crystal & space group & system & theory & remark & result \\
\hline
interstitial O in non-crystalline InGaZnO4 & - & charge 0, as a peroxide ion, with O bonded to Zn at 1.97 Å, Zn at 2.02 Å, In at 2.52 Å, and O bonded to Ga at 1.92 Å, In at 2.23 Å & r²SCAN & a learned potential made the glass & O-O bond length 1.458 Å; highest harmonic wavenumber of the defect's atoms, with the host held 933 cm-1; mean Bader charge of that O -0.70 e \\
clean Al(110) surface after uptake of 6.7 O atoms/nm² & - & removal of one surface atom as AlO(g), 0.90 nm² cell & RPBE//r²SCAN+rVV10 & not checked against measurements; a rebuilt layer, which a real surface needn't reach; an upper bound & removal energy (at the easiest site found, with any ligands taken from the surface) 5.64 eV \\
amorphous SiO2 with 4.1 OH per nm² & - & reaction C2H5O* → C2H4 + OH* at a full inhibitor layer of ethanol (bound by EtOH + OH* → C2H5O* + H2O; 3.4 per nm²), 1.45 nm² cell & rev-vdW-DF2//r²SCAN+rVV10 & r2SCAN+rVV10 missed its lab check on layers' densities and losses; one patch of a glass that a learned potential made; the slab has a lower form & activation barrier 2.38 eV; reaction energy (to the adsorbed products) 0.51 eV; reaction energy (to the separated products) 0.92 eV; desorption energy of the gaseous product 0.41 eV \\
amorphous HfO2 film surface with an areal OH density of 6.7/nm² & - & reaction O-H* + HfCp(NMe2)3 → O-Hf(C5H5)(NMe2)2* + HNMe2 (HfCp(NMe2)3 = (cyclopentadienyl)tris(dimethylamido)hafnium) at a full inhibitor layer of 2,2,6,6-tetramethyl-3,5-heptanedione (enol) (bound by Hthd + OH* → C11H19O2* + H2O; 1.7 per nm²), less one molecule per cell,, 1.19 nm² cell & ωB97M-V//r²SCAN+rVV10 & not checked against measurements; one patch of a glass that a learned potential made & transition-state energy (relative to the separated reactants) -1.09 eV; activation barrier (from the adsorbed state) 0.23 eV; shift of the transition-state energy by the inhibitor (inhibited less uninhibited surface, each at its best site) 0.72 eV; reaction energy (from the separated reactants to the adsorbed products) -1.90 eV; reaction energy (from the separated reactants to the separated products) -1.57 eV \\
clean Mo(110) surface & - & MoO2Cl2 adsorbed on a full inhibitor layer of 2,2,6,6-tetramethyl-3,5-heptanedione (enol) (bound by Hthd → C11H19O2* + ½ H2; 1.3 per nm²), less one molecule per cell,, 1.54 nm² cell & transition-state theory on r²SCAN+rVV10 & not checked against measurements; with estimated vibrations & Arrhenius activation energy of molecular desorption (400 °C) 4.85 eV; log10 of the prefactor of molecular desorption in s⁻¹ (400 °C) 18.2; log10 of the rate constant of molecular desorption in s⁻¹ (250 °C) -28.5; log10 of the rate constant of molecular desorption in s⁻¹ (400 °C) -18.1; log10 of the rate constant of molecular desorption in s⁻¹ (550 °C) -11.5 \\
amorphous InGaO_x (In/Ga = 3/1) & - & In atom (bonded to 5 O at 2.07 to 2.19 Å), defect-free, quenched sample 3 & LAK on r²SCAN geometries & such values missed their lab check, which had only other elements; a learned potential made the glass & quadrupole coupling C_Q of ¹¹⁵In 252 MHz \\
atomistic model 2 of SiO2 on the (001) surface of silicon & - & Si atom (bonded to 2 O at 1.58 to 1.59 Å, 1 H at 1.67 Å and 1 Si at 2.34 Å; bonded to the added H; 1.1 Å into the Si from the interface) at a regular Si-Si bond with added H (charge +1; 1.9 Å into the Si from the interface) in a stack & r²SCAN ΔSCF on HSE06 geometries & atoms' shifts narrowly missed their lab check; one small model of the interface; the frozen core made Si's shifts 12% too large in test molecules & core-level Si 2p binding-energy shift (relative to the mean line inside the Si without the defect) 2.81 eV \\
Si3 Ti5 & P63/mcm & point defect Zn_Ti, the lowest of the inequivalent sites & PBEsol on r²SCAN geometries & not checked against measurements & solution energy (against bulk Zn and bulk Ti) 1.76 eV \\